| crystal | space group | method | maximum ρλ over the transport axes [×10⁻¹⁶ Ω m²] |
|---|---|---|---|
| La6As2TeS3 | C2/m, #12 | r2SCAN+rVV10 | 29.9 |
| Ca3Cu2Ga2 | Pbcm, #57 | r²SCAN | 56.1 |
| Mg2ZrIn5 | I4/mmm, #139 | r²SCAN | 13.1 |
| Sc3Ag4Zn4 | Immm, #71 | r²SCAN | 31.8 |
| GaTaSe2 | P-6m2, #187 | r²SCAN | 29.9 |
| ScHfBi | I4/mmm, #139 | r²SCAN | 21.4 |
| Mg3Pd4Zn4 | I4/mmm, #139 | r²SCAN | 14.3 |
| Ba8MgAu2 | C2/m, #12 | r²SCAN | 43.9 |